crystal  symmetry  functional  result
HfLu3N4  Pm-3m, No. 221  PBE  formation energy per atom -1.75 eV per atom
SrCaSiSe2S2  Pnma  r2SCAN  D_calc 3.15 g/cm³; decomposition energy ΔE_d (compound minus competing phases) 20 meV atom⁻¹; atomisation energy per atom 4.46 eV per atom
Mg3Rh8Tl4Sn3  I4/mmm  r2SCAN  computed band gap E_g 0.00 eV
MnBi2O6  P-31c, No. 163  r2SCAN+U  formation energy per atom -1.39 eV per atom